We ran PBEsol on Sc5Ti3N8 (R-3m) and found that its resistivity at 300 K of a square wire 8 nm wide is 29.1 μΩ cm.
When Mg8ZnN6 (P63/mcm) is calculated with r2SCAN's bands fitted to HSE06's (with spin-orbit coupling), the band gap of the bands used, in HSE06 with spin-orbit coupling is 2.19 eV.
When the (010) surface of ErMoO4Br (P-1) is calculated with r2SCAN (remark: 4f levels left out), the ionization energy is 6.8 eV.
We ran HSE06 on NiGeO3 (R-3) and found that its free path beyond which half of the heat is carried at 300 K by the Boltzmann equation in HSE06 is 66.8 nm and its share of the heat-carrying phonons' scattering that is by four-phonon collisions at 300 K by the Boltzmann equation in HSE06 is 3.1 %.
We ran Boltzmann equation in r2SCAN on Mg3NF3 (Pm-3m) and found that its share of the lattice thermal conductivity that is tunnelling between modes at 300 K by the Boltzmann equation in r2SCAN is 3.26 %, its ratio of the best direction's lattice thermal conductivity to the worst's at 300 K by the Boltzmann equation in r2SCAN is 1.00, its lattice thermal conductivity in its worst direction at 300 K by the Boltzmann equation in r2SCAN is 19.35 W/(m K), its mean width of the phonons, as a share of their frequency, at 300 K by the Boltzmann equation in r2SCAN is 1.61 %, its mean lattice thermal conductivity at 300 K by the Boltzmann equation in r2SCAN is 19.35 W/(m K) and its mean lattice thermal conductivity in r2SCAN at 300 K in grains of 20 nm is 7.71 W/(m K).
When Pd8InBi2 (Immm) is calculated with r2SCAN, the density is 11.80 g/cm³, the energy above competing phases is 25 meV/atom, the cohesive energy is 3.94 eV/atom and the states at Fermi level is 0.33 per eV per atom.
When Pr4AgTe3 (Cmmm) is calculated with r2SCAN+rVV10, the volume is 32 Å³/atom.
When KBi5S8 (Cm) is calculated with HSE06 with spin-orbit coupling where it matters, at 300 K, the density-of-states mass of the holes in HSE06 is 1.68 mₑ.
When K2NiF4-type Ba2SnO4 is calculated with Boltzmann equation in r2SCAN, the share of the lattice thermal conductivity that is tunnelling between modes at 300 K by the Boltzmann equation in r2SCAN is 3.45 %, the ratio of the best direction's lattice thermal conductivity to the worst's at 300 K by the Boltzmann equation in r2SCAN is 1.33, the lattice thermal conductivity in r2SCAN at 300 K in the worst direction is 5.01 W/(m K), the mean width of the phonons, as a share of their frequency, at 300 K by the Boltzmann equation in r2SCAN is 2.33 % and the mean lattice thermal conductivity at 300 K by the Boltzmann equation in r2SCAN is 6.11 W/(m K).
We ran r2SCAN+D4 on GeSeS (P21/c) and found that its shear modulus is 10 GPa and its Young's modulus is 24 GPa.
When schafarzikite-type MnSb2O4 is calculated with r2SCAN+U, the free path beyond which half of the heat is carried at 300 K by the Boltzmann equation in r2SCAN+U is 14.1 nm, the share of the heat-carrying phonons' scattering that is by four-phonon collisions at 300 K by the Boltzmann equation in r2SCAN+U is 21.5 % and the rise in the lattice thermal conductivity in r2SCAN+U at 300 K with one isotope of each element is 0.69 %.
When Y6Ir2O (P21/c) is calculated with Meep, on r2SCAN, the contrast of the mask's dense lines is 95.3 % and the mask's difference in best focus between two pitches is 8.2 nm.
When alpha-CsCl is calculated with HSE06 with spin-orbit coupling, the band gap by HSE06 with spin-orbit coupling is 6.42 eV and the topological band gap by HSE06 is 0.00 eV.
When B2AsP (P-4m2) is calculated with HSE06, the calculated least direct gap is 1.99 eV, the density is 4.22 g/cm³ and the energy above competing phases is 27 meV/atom.
When AgGaGeO4 (R3c) is calculated with r2SCAN, the density is 3.76 g/cm³, the energy above competing phases is 116 meV/atom and the cohesive energy is 4.47 eV/atom.
When LaIrAl4 (Pmma) is calculated with r2SCAN, the net moment is 0.0 μB/atom.